According to r2SCAN, TbPtGe [Pnma] has a Bader volume averaged over Tb sites of 16.2 Å3, a Bader volume averaged over Pt sites of 24.4 Å3 and a Bader volume averaged over Ge sites of 17.7 Å3.

According to r²SCAN+rVV10, Sc(NH3)Br3 [P-1] has a Bader volume averaged over Sc sites of 10.1 Å3, a Bader volume averaged over N sites of 16.9 Å3, a Bader volume averaged over H sites of 3.9 Å3 and a Bader volume averaged over Br sites of 38.0 Å3.

According to r2SCAN, La₃SiN₄F [No. 62] has a Bader volume averaged over La sites of 18.6 Å3, a Bader volume averaged over Si sites of 3.2 Å3, a Bader volume averaged over N sites of 15.2 Å3 and a Bader volume averaged over F sites of 12.8 Å3.

According to r²SCAN+rVV10, Ag2TaF8 [C2/m] has a Bader volume averaged over Ag sites of 16.9 Å3, a Bader volume averaged over Ta sites of 8.6 Å3 and a Bader volume averaged over F sites of 14.4 Å3.